Simulation summary

LAK on r²SCAN geometries predicts that an O atom (bonded to 3 In; 3.28 Å from the defect) at an O vacancy holding one H (charge -1; as H on metal; the missing O was bonded to 2 In and 1 Ga; nearest metals Ga at 1.7 Å, In at 2.6 Å, Ga at 3.2 Å, Zn at 3.3 Å and In at 3.5 Å) in reduced-density amorphous InGaZnO4 (ρ = 4.75 g cm⁻³) (remark: such values missed their lab check; a learned potential made the glass; it may ionize in a larger cell; metals trap two of the electrons, and in HSE06 such forms are almost never as stable as charge +1) has a C_Q(¹⁷O) of 3.58 MHz.